DFT results

Compound	Space group	Case	Method	Result
Sn₂PtS₃Se₃	P3m1, no. 156	pressure: 1.5 GPa	optPBE-vdW	volume 23 Å³ per atom
HgCuSSe	P3m1, no. 156	-	r2SCAN	volume 23 Å³ per atom
Ir4Rh2NiAl7	C2/m	-	HSE06	density of states within about 0.4 eV of the Fermi level 0.244 states/eV per atom
CaMgAu₂Si₂	P-3m1, no. 164	cell parameters taken from CaMgPd₂Si₂	mBEEF	density of states within about 0.2 eV of the Fermi level 0.299 states/eV per atom
Si₂C₃	R3m, no. 160	-	PBEsol	theoretical band gap 0.0 eV
C6H9GaF3NO	P21/c	-	SevenNet-l3i5+D3(BJ) (machine-learned potential)	shear modulus (Hill average) 5.98 GPa; Young's modulus (Hill average) 15.18 GPa; Poisson's ratio (Hill average) 0.270
Ta₃Ru₄Ti	I4/mmm, no. 139	-	WC	density of states within about 0.2 eV of the Fermi level 0.889 states/eV per atom
Ge6O	P-31m	-	PBEsol	formation energy 0.1 eV per atom